BiCdSe (No. 166) by r2SCAN+rVV10 → magnetization M 0.0 μ_B/atom
huntite-type yttrium gallium borate by DFT (r2SCAN) → magnetization M 0.0 μ_B/atom
PaPtP (No. 187) by DFT (PBEsol) → magnetization M 0.0 μ_B/atom
LiBa₂LaPb₂ (No. 115) by DFT (PBE) → magnetization M 0.0 μ_B/atom